DFT results

We ran r2SCAN on TaVPt2 (P4/mmm) and found that its worst-axis resistivity scaling figure of merit ρ0 × λ is 11.8 ×10⁻¹⁶ Ω m².

We ran r2SCAN on Ca2NiPt4Sn3 (No. 115) and found that its interband contribution to ε2 at 3 eV is 7.6 and its interband contribution to ε2 at 5 eV is 7.4.

When C8H9ClN4O (No. 2) is calculated with r2SCAN+rVV10, the ΔEf is -0.24 eV per atom.

When AgZrO(AsO4) (No. 15) is calculated with r2SCAN, the average net Bader charge per Ag atom is 0.72 e, the average net Bader charge per Zr atom is 2.75 e, the average net Bader charge per As atom is 2.87 e and the average net Bader charge per O atom is -1.27 e.

When KNaSO4 (No. 156) is calculated with HSE06, the computed lowest direct bandgap is 7.14 eV and the computed E_gap with SO coupling is 7.08 eV.

When Y4Ge3 (No. 220) is calculated with r2SCAN, the ΔEf is -1.01 eV per atom.

When ZrTiW4 (No. 216) is calculated with r2SCAN, the average net Bader charge per Zr atom is 1.55 e, the average net Bader charge per Ti atom is 1.41 e and the average net Bader charge per W atom is -0.74 e.

We ran r2SCAN on SrIrAl4 (No. 51) and found that its volume per atom is 19.9 A^3/atom.

We ran r2SCAN on YMgPtZn (No. 216) and found that its elastic tensor component C11 is 122 GPa, its elastic tensor component C12 is 76.7 GPa and its elastic tensor component C44 is 32.7 GPa.

When YCo3Ge2 (No. 191) is calculated with r2SCAN, the σ_abs/V for a small spherical nanoparticle in water at λ = 400–700 nm is 18 μm²/μm³ and the σ_abs/V for a small spherical nanoparticle in water at λ = 700–1350 nm is 6.2 μm²/μm³.

When V3Mo3Al2 (No. 155) is calculated with r2SCAN, the plasma frequency is 2.37 eV, the r.m.s. Fermi speed is 2.25 ×10⁵ m/s, the resistivity–mean free path product (ρλ) is 21.4 ×10⁻¹⁶ Ω m², the lowest free-carrier plasma energy is 2.37 eV, the ħω_p (max) is 2.39 eV and the ρλ product along the best axis is 20.6 ×10⁻¹⁶ Ω m².

When Li4CrVO6 (No. 5) is calculated with r2SCAN+U, the ΔEf is -2.39 eV per atom.